DFT (r2SCAN) run on Co4Se3S5 [R3] finished: net magnetic moment = 0.3 μB/atom